Within optB88-vdW, a neutral C interstitial in ZrMnPt2 (P4/mmm) (32-atom cell, from the pure elements) (remark: doubtful: it includes the strain energy of another functional's geometry) is found to have an E_form of 1.51 eV. A neutral vacant molybdenum site (Va(Mo)) (site 1 of 2) in NbMo5Pt2 (P-4m2) (32-atom supercell, referenced to the pure elements) was studied in r²SCAN, where its E_form equals 1.68 eV. A neutral native bromine interstitial (Br(i)) in Sr2H2BrI (P4mm) (24-atom supercell, referenced to the pure elements) was studied in PBEsol, where its E_form equals 0.51 eV. Within PBEsol, a neutral Sc interstitial in Sc5GeSe5 (P-1) (33-atom cell, from the pure elements) (remark: doubtful: it relaxed to a cell whose proportions differ from the given one's by over 8%) is found to have an E_form of -1.81 eV.